Calculated properties

F-terminated m-ZrO2(-111) (18.0 F nm⁻²), ligand transfer F* + AlH(CH3)2 → H* + AlF(CH3)2, which hands H to a top Zr atom (originally bonded to 5 F and 3 O), 1.33 nm² cell
functional: r2SCAN+rVV10
remark: not checked against measurements; the product has a lower form; the starting site has a lower form; the surface is metastable, as it has a lower form
reaction energy (from the separated reactants to the separated products): 0.74 eV
desorption energy of the gaseous product: 1.92 eV

hydroxyl-terminated monoclinic HfO2(-111) with 2.3 terminal and 2.3 bridged OH per nm², band of the symmetric C-H stretch of CH3 bonded to S (one mode per cell) at the reacting site after the step OH* + MeSO3H → O3SMe* + H2O, 1.3 nm² cell
functional: rev-vdW-DF2
remark: the product may have lower forms
mean length of the stretching bonds: 1.098 Å

bare, unpassivated (100) TiN, N atom (bonded to H and 2 C, and to Ti of the surface) of intact adsorbed HNEtMe, coverage 0.86 per nm²
functional: PBEsol ΔSCF on r2SCAN+rVV10 geometries
remark: its lab check passed, but had no case like this; the hole is probably overscreened in this small cell
core-level N 1s binding energy (from the Fermi level, calibrated to one measured line): 400.92 eV
core-level N 1s binding-energy shift (relative to the substrate's own line): 3.49 eV

wurtzite ZnO (P63mc), Se on O's site, net spin 0 μB at charge +2 and 1 μB at charge +1
functional: HISS
remark: one vibration describes it poorly; such barriers missed their lab check, and real ones can be far lower
classical capture barrier from the configuration-coordinate curves (hole capture at charge +1): 0.67 eV

H-saturated Ge(111) (one H bonded to each top Ge atom) after 9.6 H per nm² has been adsorbed, 1.25 nm² cell
functional: HSE06//r2SCAN+rVV10
remark: a rebuilt layer, which a real surface needn't reach; r2SCAN+rVV10 missed its lab check on level shifts
shift of the vacuum level from the unmodified surface (against the potential deep in the slab): 0.04 eV

AlAs, Al-on-As antisite defect, net spin 0 μB at charge +4 and 1 μB at charge +3
functional: HSE06 hybrid DFT
remark: one charge is never the lowest (negative U)
mass-weighted displacement ΔQ between the charge states (+4/+3): 3.64 amu^½ Å
largest displacement of an atom between the charge states (+4/+3): 0.47 Å

zinc-blende BAs, Si–C defect pair (Si_B–C_As), charge 0, atom: C with 3 B at 1.72 Å and 1 Si at 1.89 Å, part of the defect
functional: PBEsol ΔSCF on r2SCAN geometries
remark: such values missed their lab check; one k-point can split like atoms by about 0.3 eV
core-level C 1s binding-energy shift (relative to C on As's site at charge -1): 0.63 eV

tetragonal PbTiO3 (P4mm, tetragonal), Mn interstitial defect
functional: DD-RSH-CAM
remark: a lower state may be missing; this method missed its lab check on levels
emission width at 300 K (hole capture at charge +2): 0.48 eV

gaseous Hf(NMe2)3(NEtMe), name: tris(dimethylamido)(ethylmethylamido)hafnium
functional: binary-encounter-Bethe (BEB) theory on G0W0 levels//ωB97X-D3(BJ)
remark: not checked against measurements
total electron-impact ionization cross section at 8 eV: 0.0849 Å²
total electron-impact ionization cross section at 10 eV: 1.54 Å²
total electron-impact ionization cross section at 12 eV: 3.40 Å²
total electron-impact ionization cross section at 15 eV: 7.70 Å²
total electron-impact ionization cross section at 20 eV: 17.4 Å²
total electron-impact ionization cross section at 30 eV: 31.0 Å²

GaP (space group F-43m) doped with 3.9×10²⁰ cm⁻³ Zn occupying 1.56% of the Ga sublattice, periodic array of neutral dopants, at the undoped r2SCAN lattice, no spin-orbit coupling
functional: LAK on r2SCAN geometries
remark: not checked against measurements
number of free holes per dopant: 1

antimony adatom on aluminum (110)
functional: r2SCAN+rVV10
energy change on exchange with a surface atom: 0.766 eV

[Ge(C2O4)3]2- in aqueous media, octahedral, singlet, ligand bound by 6 carboxyl O; ligand, in any protonation state: oxalate
functional: B3LYP-D4/C-PCM with no outer waters
bond length from Ge to the ligand's carboxyl O: 1.905 Å

a-In–Ga–Zn–O with cation ratio In:Ga:Zn = 5:1:6, Zn atom (neighbours O at 1.83, 1.90 and 1.91 Å; nearest metal Ga at 2.82 Å; 2.56 Å from the defect) at an O vacancy (charge +2; the missing O was bonded to 4 Zn; nearest metals Zn at 2.5 Å, Zn at 2.6 Å, Zn at 2.6 Å, Zn at 2.9 Å and Zn at 3.0 Å)
functional: r2SCAN ΔSCF
remark: not checked against measurements; a learned potential made the glass; without the cell's charged background, about 0.2 eV higher per unit of positive charge
core-level Zn 2p binding-energy shift (relative to its element's mean in the defect-free film): 0.64 eV

bilayer of GaSe-type GaInTe2 (Te-Ga-In-Te from the bottom) in AbbA CaaC stacking, sites lettered from the bottom, anions in capitals
functional: HSE06-D3(BJ) on r2SCAN+rVV10 geometries
remark: not checked against measurements
electrostatic potential step (vacuum above minus below): -197.9 mV

Ni2Al3 (P-3m1), Cl trapped at a vacancy of Ni, Cl next to 4 Al
functional: r2SCAN meta-GGA
Bader charge of Cl: -1.17 e
Bader volume of Cl: 21.1 Å³

breakdown of CHCHCCH(O)CH2CHCC already adsorbed on rhodium (100) into CHCHCCHO* and CH2CHCC*
functional: harmonic transition-state theory on RPBE//rev-vdW-DF2
log10 of the forward rate constant in s⁻¹ (200 °C): 8.5
log10 of the forward rate constant in s⁻¹ (300 °C): 9.5
log10 of the forward rate constant in s⁻¹ (400 °C): 10.3
log10 of the backward rate constant in s⁻¹ (300 °C, per site at unit coverages): 0.5